Calculated properties

Within DD-RSH-CAM, Be substituting for Al in YAG (YAG) (Ia-3d, cubic) (at the 24d position, 4 × O at ⟨d⟩ = 1.77 Å) is found to have a d_min(Be–O), q = +3 of 1.47 Å, a Be dopant offset from the lattice site at q = +3 of 1.49 Å, a d_min(Be–O), q = +2 of 1.49 Å, a Be dopant offset from the lattice site at q = +2 of 0.68 Å, a d_min(Be–O), q = 0 of 1.65 Å and a Be dopant offset from the lattice site at q = 0 of 0.23 Å.

Be substituting for Zn in MgZnO2 (Pmc21, orthorhombic) (chemically ordered alloy) was studied in HSE06 (remark: this charge state isn't settled), where its d_min(Be–O), q = +2 equals 1.58 Å, its Be dopant offset from the lattice site at q = +2 equals 0.30 Å, its d_min(Be–O), q = 0 equals 1.70 Å and its Be dopant offset from the lattice site at q = 0 equals 0.04 Å.

Be on Ga's site in α-Ga2O3 (R-3c) was studied in r2SCAN, where its d_min(Be–O), q = +3 equals 1.54 Å, its Be dopant offset from the lattice site at q = +3 equals 0.85 Å, its d_min(Be–O), q = +2 equals 1.61 Å, its Be dopant offset from the lattice site at q = +2 equals 0.58 Å, its d_min(Be–O), q = +1 equals 1.62 Å and its Be dopant offset from the lattice site at q = +1 equals 0.52 Å.